formula  system  theory  remark  result
acetic acid adsorbed on bare tetragonal SrTiO3(001), TiO2-ended  undissociated, 0.83 molecules/nm²  ωB97M-V//r2SCAN+rVV10  the real surface's reconstruction is left out; at best metastable, as a reacted form is lower in r2SCAN+rVV10  binding energy to the surface (negative if bound) -1.37 eV
NH3 adsorbed on Mo(321) precovered with 7.2 Br per nm²  1.11 nm² cell  RPBE//rev-vdW-DF2  the same calculation in rev-vdW-DF2 missed its lab check on clean surfaces  ΔE_ads (negative for stable adsorption) -0.40 eV; ΔΔE_ads vs. clean surface (positive = weaker binding) 0.36 eV
CHF3 adsorbed on a bare InP(110) slab  undissociated, 0.68 molecules/nm²  RPBE-D3//r2SCAN+rVV10  the same calculation in r2SCAN+rVV10 missed its lab check  binding energy to the surface (negative if bound) -0.19 eV
MoO2Cl2 adsorbed on the clean adatom–rest-atom reconstructed Ge(111)-(2×2) surface  undissociated, 0.60 molecules/nm²  RPBE-D3//r2SCAN+rVV10  the same calculation in r2SCAN+rVV10 missed its lab check; partly dissociated, with a bond stretched by over 18%; a bond of the surface opens  binding energy to the surface (negative if bound) -0.90 eV